Calculated properties

Formula; Symmetry; Functional; Remark; Highest zone-center phonon frequency [cm-1]
K4AgCl5; I4; DFT-PBEsol; without LO-TO splitting; 186
Mg5Pt6In; Immm; SevenNet-l3i5 (machine-learned potential); without LO-TO splitting; 296
Sc7Co2Se2; Imm2; DFT-PBEsol; without LO-TO splitting; 268
Zr4TaS10; C2/m; rVV10; without LO-TO splitting; 335
Zr3Al2O; P4_132; DFT-PBEsol; without LO-TO splitting; 461
LaRhNiSnSb; P4/nmm; DFT-PBEsol; without LO-TO splitting; 251
HfMoAs; P-62m; DFT-PBEsol; without LO-TO splitting; 303
Zr2MnCu; P4/mmm; PET-OMat-S (machine-learned potential); without LO-TO splitting; 234
TaMnPt2; I4/mmm; PET-OMat-S (machine-learned potential); without LO-TO splitting; 214
FeCo6Ni5; Immm; MEAM (force field); without LO-TO splitting; 311
Mg2TiAu3; P4/mmm; MACE-MPA-0 (machine-learned potential); without LO-TO splitting; 238
CaZnPH; R-3m; DFT-PBEsol; without LO-TO splitting; 1295
Y3Ni2CuAl3; P-62m; MACE-MPA-0 (machine-learned potential); without LO-TO splitting; 260
TaIrZn2; F-43m; PET-MAD-S 1.6+D3(BJ) (machine-learned potential); without LO-TO splitting; 197
Sc2AlNbO7; Cm; DFT-PBEsol; without LO-TO splitting; 959
LaNi3Zn2; Cmcm; DFT-PBEsol; without LO-TO splitting; 309
SrPdNiAl5; Imm2; PET-OMat-S (machine-learned potential); without LO-TO splitting; 412
IrCo4Al5; Cmmm; PET-OMat-S (machine-learned potential); without LO-TO splitting; 404
RbPdF6; R-3m; PET-MAD-S 1.6 (machine-learned potential); without LO-TO splitting; 618
SnZn2Sb2; I4cm; PET-MAD-S 1.6 (machine-learned potential); without LO-TO splitting; 209
Fe2Al3; I4/mmm; MACE-MPA-0 (machine-learned potential); without LO-TO splitting; 365
Na2MgSnSe4; I-4; DFT-PBEsol; without LO-TO splitting; 300
Ca2Zr3O8; C2/m; rigid-ion Morse (force field); without LO-TO splitting; 782
Co2Al3; I4/mmm; DFT-r2SCAN; without LO-TO splitting; 424
Cd3Zn2SeTe4; I-4m2; Stillinger-Weber (force field); without LO-TO splitting; 294
Hg2Zn3Se3Te2; Cm; PET-OMAD-S (machine-learned potential); without LO-TO splitting; 209
RhCo5Ni; R3m; DFT-PBEsol; without LO-TO splitting; 289
NiSiSe; Pca21; DFT-PBEsol; without LO-TO splitting; 374
BaLaNi2As2; P-3m1; MACE-MPA-0 (machine-learned potential); without LO-TO splitting; 200
Sr6RhSb2; P-62m; DFT-PBEsol; without LO-TO splitting; 153
Ru5AuGa6; Immm; PET-OMAD-S (machine-learned potential); without LO-TO splitting; 252
TiNbCAs; P-3m1; DFT-PBEsol; without LO-TO splitting; 640